Calculated properties

Task: estimate the ωB97X-D3(BJ) result for gaseous Zr(NMe2)3(OSiH3)⁺ (doublet, cation of: tris(dimethylamido)(siloxo)zirconium).
Answer: highest Hirshfeld spin population on one dimethylamido ligand 0.92 and Hirshfeld spin population on the siloxo ligand 0.00

Q: What does ωB97X-D3(BJ) give for gaseous Sc(NMe2)2(OH)⁺ (doublet, cation of: bis(dimethylamido)(hydroxo)scandium)?
A: The highest Hirshfeld spin population on one dimethylamido ligand is 0.96 and the Hirshfeld spin population on the hydroxo ligand is 0.00.